Calculated properties

ordered Cd$_{0.5}$Zn$_{0.5}$S in P3m1, no. 156, +2% uniaxial deformation along [0001]
functional: PBE+D3+U
average electron effective mass: 0.16 m_0

CrSBr, 2D slab, uniaxially strained in-plane by +1.2%, normal to a shortest lattice vector
functional: PBE
E$_{vac}$ − E$_{VBM}$: 5.9 eV